DFT results

| Crystal | Symmetry | System | Theory | Remark | Quadrupole coupling eQVzz/h of ¹⁷O [MHz] | Net spin on the atom (in its Voronoi cell) [electrons] |
|---|---|---|---|---|---|---|
| monoclinic hafnium oxide | - | Ru interstitial defect, charge +3, spin 1/2, about Ci symmetry, nucleus: O with 1 Ru at 1.98 Å and 3 Hf at 2.19 to 2.22 Å, 1.98 Å from the atom with the most spin, mean of 2 alike | r2SCAN on HSE06 geometries | - | -3.71 | 0.072 |
| low quartz (silica) | - | C interstitial defect, charge -1, spin 1/2, about C1 symmetry, nucleus: O with 2 Si at 1.61 to 1.63 Å, 2.87 Å from the atom with the most spin, the higher in isotropic coupling's size of 2 such | r2SCAN on HSE06 geometries | - | -4.79 | 0.021 |
| α-alumina | R$\bar{3}$c, rhombohedral | C incorporated on the Al sublattice next to a H interstitial defect, charge +1, spin 1/2, about C1 symmetry, nucleus: O with 4 Al at 1.84 to 1.97 Å, 2.55 Å from the atom with the most spin | r2SCAN on HSE06 geometries | this charge is never the stable one | 2.44 | 0.020 |
| IGZO (InGaZnO$_4$) | P2/m, monoclinic | Si incorporated on the Ga sublattice next to a F interstitial defect, Ga and Zn ordered in rows, charge +1, spin 1/2, about C1 symmetry, nucleus: O with 1 Ga at 1.87 Å and 2 Zn at 1.96 to 2.05 Å, 2.25 Å from the atom with the most spin | r2SCAN on HSE06 geometries | a lower, rearranged state exists | -4.17 | 0.329 |